First-principles data

h-BN, C_B-C_N pair, measured host lattice constants, roughly C2v-symmetric defect with q = -1 and spin quantum number 1/2 by DD-PBE0 on HSE06 geometries -> integrated spin density summed over all B sites 0.49 electrons, integrated spin density summed over all C sites 0.44 electrons, integrated spin density summed over all N sites 0.07 electrons